DFT results

DFT-r2SCAN run on Ag4SrP2 [R-3m] (remark: without LO-TO splitting) finished: maximum zone-center phonon frequency (no LO-TO splitting) = 235 cm^-1
DFT-r2SCAN run on Pb4GeS4Se [R3m], in the unit cell of Pb4SnS4Se finished: lowest Γ-point phonon frequency excluding acoustic modes (imaginary reported as negative) = -68.01 cm^-1